Calculated properties

r²SCAN ΔSCF on r²SCAN+rVV10 geometries run on clean m-HfO2(001), surface Hf atom (bonded to 4 O and 2 H; 0.9 Å below the adsorbate-free surface's top heavy atom) beside reacted SiH3(NiPr2) (split into C6H16NSi (on Hf and O) and H (on Hf)), coverage 0.95 per nm² (remark: its lab check passed, but had no case like this; the surface is metastable, as it has a lower form; other products may be lower; less sure for a transition metal in a compound) finished: ΔBE(Hf 4f7/2) vs. the substrate peak = -0.15 eV, Hf 4f7/2 initial-state shift vs. the substrate line = -0.21 eV, final-state (screening) contribution to the Hf 4f7/2 binding energy shift from the substrate line = 0.06 eV